DFT results

CoSi3P3 (space group P21), (100) surface, ending in Si over 2 P, Si and Si and, on the other side, ending in P over 2 Si; DFT-r2SCAN; mean surface energy 1.40 J/m²; mean tensile surface stress averaged over directions 0.2 N/m
Sr2Pt3In4 (space group P-62m), (21-30) surface, ending in In over In (out of PtIn2), Pt, Pt (out of PtIn), In, SrIn (out of SrPtIn), SrPt (out of SrPtIn), In, Pt (out of Sr2Pt) and Sr and, on the other side, ending in 2 Sr (out of Sr2Pt) over Pt, In (out of SrPtIn), Pt (out of SrPtIn), In, Pt, In, In (out of PtIn), PtIn (out of PtIn2), In, In, 2 In, Pt and Sr; DFT-r2SCAN; mean surface energy 0.94 J/m²; mean tensile surface stress averaged over directions 0.9 N/m
Ca5Ga2Sb6(0 1 0) surface (space group #55), Sb termination above Sb and Ca and, on the other side, Sb termination above Ga; r2SCAN+rVV10; mean surface energy 0.78 J/m²; mean tensile surface stress averaged over directions 0.4 N/m
LiBS2O8 (space group Pc), (010) surface, ending in half a plane of O over O, O, LiO, S, S, B, O, O, O, O, O, O, O, O, B, S, S, LiO, O, O, 2 O and O and, on the other side, ending in half a plane of O over O, O, O, S, B, Li, O, S, 2 O, O, O, 2 O, S, O, Li, B, S, O, O, O, 2 O and O; DFT-r2SCAN; mean surface energy 0.39 J/m²; filled surface states above valence top 1.39 eV; mean tensile surface stress averaged over directions 0.3 N/m